DFT results

According to HISS, the (010) surface of B5P2AsSb2 in Imm2 (6.8 Å film) (remark: doubtful: it includes the strain energy of another functional's geometry) has a surface formation energy of 1.5 J/m2. According to DFT (r2SCAN), the (100) face of yttrium platinum selenide Y5PtSe4 in I4/mmm, No. 139 (slab thickness = 4.0 Å) has a surface formation energy of 1.1 J/m2.